DFT results

According to DFT-r2SCAN, ScTiP [Pnma] has an energy of formation of -1.2 eV/atom.